compound & space group & system & functional & remark & result \\
\hline
clean W(110) & - & surface W atom (bonded to H and 10 W; level with the adsorbate-free surface's top heavy atom; one of 2 alike) beside the adsorbed product of the step NMe2* → MeN=CH2* + H* (earlier: NMe2 is adsorbed alone), coverage 0.88 per nm² & PBEsol ΔSCF on r2SCAN+rVV10 geometries & its lab check passed, but had no case like this; the product may have lower forms & binding energy of the W 4f7/2 photoemission line (zero at the Fermi level, calibrated using one measured line) 31.20 eV; XPS chemical shift of W 4f7/2 from the substrate component -0.19 eV \\
MoP & P-6m2 & dissolved Sn, rich limits set by the pure elements or spontaneous vacancies, ignoring other compounds & RPBE on r2SCAN geometries & not checked against measurements & Q$_{int}$ (equilibrium, Mo-rich, from the most stable site) 8.68 eV; Q$_{int}$ (equilibrium, P-rich, from the most stable site) 7.42 eV \\
cubic diamond (carbon) & - & B$_\text{C}$–Mg$_\text{C}$ complex, charge 0, spin 1/2, about Cs symmetry, nucleus: C with 3 C at 1.48 to 1.50 Å and 1 Mg at 1.87 Å, 2.92 Å from the atom with the most spin, mean of 2 alike & PBEsol on HSE06 geometries & - & A$_{iso}$(¹³C) 16.0 MHz; anisotropic ¹³C HFC A$_{aniso}$ (A∥ = A$_{iso}$ + 2A_aniso) 12.5 MHz; N↑ − N↓ in the atom's Voronoi cell 0.105 electrons \\
the aqueous cleavage of the Si-O bond of SiH(CH3)2-OSiH3 (a cluster model of a silylated oxide or low-k film) by HF & - & 3 further explicit waters, etchant at 1 mol/L, associative path & PBE0-D3(BJ)/SMD//B3LYP-D4 & this method missed its lab check; in ωB97M-V/SMD it lies below a neighboring minimum, so is no barrier from that side & free energy of activation from the separated reactants to the first transition state at 25 °C (Si–F bond formation with 2 hydrogen transfers) 80.9 kJ mol⁻¹ \\
zinc-blende GeSi & - & Fe$_\text{Si}$ center, an ordered alloy, charge -2, spin 2, about Td symmetry, nucleus: Fe with 4 Ge at 2.43 Å, part of the defect and with the most spin & HSE06 & transition-metal guests' couplings missed their lab check; the orbital term is left out, and may be large & isotropic hyperfine constant a of iron-57 -7.79 MHz; axial component T of the ⁵⁷Fe hyperfine tensor (A∥ = a$_{iso}$ + 2T) 0.00 MHz \\
a-InGaZnO$_{4}$ (cooling rate 3 K/ps) & - & O atom (neighbours Zn at 1.91 Å (which has 4 O), Zn at 1.97 Å (4 O), In at 2.02 Å (6 O)), defect-free, quenched sample 2, rearranged to a lower form, 1 eV broadening, energy scale calibrated to ZnO's measured peak & r2SCAN with half a core hole & such values missed their lab check; a learned potential made the glass & O K-edge onset energy (σ = 0.25 Mb) 531.57 eV; normalized first moment of the O K-edge XAS spectrum over 528–548 eV 538.73 eV; O K-edge XAS peak position (1st of 5 peaks) 534.1 eV; E$_{peak}$ (O K-edge XAS, 2nd of 5 peaks) 536.8 eV; energy of the 3rd of 5 absorption maxima at the oxygen K edge 538.4 eV; position of the 4th of 5 absorption peaks at the O K edge 542.5 eV \\
monoclinic zirconium dioxide & P2$_{1}$/c & Al$_\text{Zr}$–Vac$_\text{O}$ complex, charge +2, spin 1/2, on the O site with 3 Zr at a mean 2.09 Å, about C1 symmetry, nucleus: Zr with 7 O at 2.04 to 2.30 Å, 4.35 Å from the atom with the most spin & HSE06 & the isotropic part lacks core polarization & ⁹¹Zr dipolar hyperfine term T (A∥ = a$_{iso}$ + 2T) -1.66 MHz \\
ferroelectric o-phase (Pca21) HfO$_{2}$ (001) layer between two grounded Cr (110) contacts & - & 8 cation planes thick, bcc Cr strained to fit the film, abrupt single-domain model, polarization counted from cubic fluorite & PBEsol with a finer k-mesh on r2SCAN+rVV10 geometries & the same calculation in HSE06 missed its lab check; the electrode is strained by up to 5.4%; sensitive to spin & conduction-band offset from the electrode Fermi level (P away from the interface) 1.41 eV; electron SBH at the interface on the head side of the polarization vector 1.57 eV; φ$_{Bp}$ at the interface where P points from the electrode into the film 2.98 eV; Φ$_{p}$ (P pointing toward the interface) 2.82 eV \\